{"formula": "tetragonal Fe₇Sn", "sg": "I4/mmm", "case": "-3% uniaxial strain along [001]", "xc": "AM05", "net moment [μB/atom]": 1.90}
{"formula": "FeBi2F8", "sg": "C2/m", "case": "+1.5% biaxial strain in the (001) plane", "xc": "r²SCAN0", "net moment [μB/atom]": 0.36}